First-principles data

scalar-relativistic PBE0 run on an isolated pair of neutral P and Mo atoms, lowest electronic state found, relative to the separate atoms (remark: not checked against measurements) finished: interaction energy (1.8 Å apart) = -1.233 eV, interaction energy (2 Å apart) = -2.773 eV